First-principles data

According to SevenNet-0 (machine-learned potential), ordered TaGa0.5Al0.5 (Pmmm) (-2.25% (001) biaxial strain, out-of-plane dimension fixed) (remark: doubtful: it relaxed to a cell whose proportions differ from the given one's by over 8%) has a strain energy E_s of 18.78 meV per atom and a mean biaxial stress (tension positive) of -8.470 GPa.

According to PBE, Ag2Se (Fm-3m) ((001)-plane biaxial strain: -2.4%) has a strain energy E_s of 0.707 meV per atom and a mean biaxial stress (tension positive) of -0.227 GPa.

According to MACE-MPA-0 (machine-learned potential), NiPd2PtSi4 (Pm) (+1.5% axial strain in the [010] direction) has a strain energy E_s of 0.765 meV per atom and a uniaxial stress (+ tensile, − compressive) of 1.148 GPa.

At the PET-MAD-S 1.6 (machine-learned potential) level, TiVSi4 (Amm2) (+2.4% biaxial strain in the (001) plane) shows a strain energy E_s of 17.17 meV per atom and a mean biaxial stress (tension positive) of 8.275 GPa.

At the SevenNet-0 (machine-learned potential) level, Al3P2As (P3m1) ((0001)-plane biaxial strain: +1.6%) shows a strain energy E_s of 5.363 meV per atom and a mean biaxial stress (tension positive) of 2.468 GPa.

At the PBE+D3(BJ) level, Ge4S7Se (P3m1) (+2% biaxial strain in the (0001) plane) shows a strain energy E_s of 7.415 meV per atom and a mean biaxial stress (tension positive) of 3.071 GPa.

At the PBEsol level, Na3Cl2Br (I4/mmm) (+3% biaxial strain in the (110) plane, other dimensions held) shows a strain energy E_s of 5.814 meV per atom and a mean biaxial stress (tension positive) of 1.543 GPa.

According to PBE+D3(BJ), Hg3S2Se (C2) ((001)-plane biaxial strain: +2%) has a strain energy E_s of 1.884 meV per atom and a mean biaxial stress (tension positive) of 0.617 GPa.

At the PBE+D3(BJ) level, W3TaS6Te2 (P-6m2) ((0001)-plane biaxial strain: +1.5%) shows a strain energy E_s of 6.228 meV per atom and a mean biaxial stress (tension positive) of 3.623 GPa.

At the revPBE+D3(BJ) level, ordered Al0.75Ga0.25As (P-43m) ((111)-plane biaxial strain: -2.25%) shows a strain energy E_s of 11.21 meV per atom and a mean biaxial stress (tension positive) of -4.071 GPa.

According to PBE, a sheet of InSe (+1.2% biaxial strain in its plane) has a strain energy E_s of 1.459 meV per atom and an avg. in-plane σ_2D (tension > 0) of 0.736 N/m.

At the MACE-MPA-0 (machine-learned potential) level, Hf2BaO5 (C2/m) (+2.25% axial strain in the [010] direction) shows a strain energy E_s of 4.751 meV per atom and a uniaxial stress (+ tensile, − compressive) of 4.431 GPa.

At the SevenNet-l3i5+D3(BJ) (machine-learned potential) level, Ge2CO6 (C2) ((001)-plane biaxial strain: +0.8%) shows a strain energy E_s of 0.497 meV per atom and a mean biaxial stress (tension positive) of 0.872 GPa.

At the PBEsol level, ordered Cd0.5Hg0.5S (P3m1) (+2% axial strain in the [11-20] direction) shows a strain energy E_s of 1.418 meV per atom and a uniaxial stress (+ tensile, − compressive) of 0.947 GPa.

At the PBE level, wurtzite InN ((0001)-plane biaxial strain: -0.75%) shows a strain energy E_s of 1.323 meV per atom and a mean biaxial stress (tension positive) of -1.778 GPa.

At the Stillinger-Weber (force field) level, Zn5S3SeTe (Imm2) ((001)-plane biaxial strain: -1%) shows a strain energy E_s of 1.744 meV per atom and a mean biaxial stress (tension positive) of -1.260 GPa.

At the PET-OMAD-S (machine-learned potential) level, ordered Sn0.5Ge0.25Si0.25 (P-4m2) (+1% axial strain in the [110] direction) shows a strain energy E_s of 0.451 meV per atom and a uniaxial stress (+ tensile, − compressive) of 0.532 GPa.

At the PET-MAD-S 1.6 (machine-learned potential) level, MoNbTaP3 (Amm2) (-1% axial strain in the [100] direction) shows a strain energy E_s of 1.405 meV per atom and a uniaxial stress (+ tensile, − compressive) of -2.914 GPa.

According to optB88-vdW, LuNaO2 (I4_1/amd) ((001)-plane biaxial strain: +0.75%) has a strain energy E_s of 1.240 meV per atom and a mean biaxial stress (tension positive) of 2.030 GPa.

According to PET-OMat-S (machine-learned potential), CuNa3O2 (Ibam) ((001)-plane biaxial strain: -2.4%) has a strain energy E_s of 6.159 meV per atom and a mean biaxial stress (tension positive) of -3.060 GPa.

According to PET-OMAD-S+D3(BJ) (machine-learned potential), Ga6In2TeSe7 (P3m1) (+5.4% shear deformation between [1-100] and [0001]) has a strain energy E_s of -0.611 meV per atom and a stress in shear of -0.213 GPa.

At the PET-OMAD-S+D3(BJ) (machine-learned potential) level, SnF4 (I4/mmm) ((001)-plane biaxial strain: -1.6%) shows a strain energy E_s of 6.277 meV per atom and a mean biaxial stress (tension positive) of -5.014 GPa.

According to GFN1-xTB (tight binding), zinc-blende AlP ((110)-plane biaxial strain: +2.4%) has a strain energy E_s of 10.32 meV per atom and a mean biaxial stress (tension positive) of 3.147 GPa.

According to GFN1-xTB (tight binding), WSSe (P-3m1) (-1.2% uniaxial strain along [1-100]) has a strain energy E_s of 1.575 meV per atom and a uniaxial stress (+ tensile, − compressive) of -2.357 GPa.